At the r2SCAN+rVV10 with HSE06 band edges level, a Sb-on-As antisite defect in ordered AlSb₀.₂₅As₀.₇₅ (#215) (at the allowed chemical potentials that minimize its formation energy) shows a formation energy with the Fermi level at midgap of 0.07 eV.
According to r2SCAN with HSE06 band edges, a Cr dopant on a Na site in RbNa₂BO₃ (#59) (at the allowed chemical potentials that minimize its formation energy) has a formation energy with the Fermi level at midgap of 1.14 eV.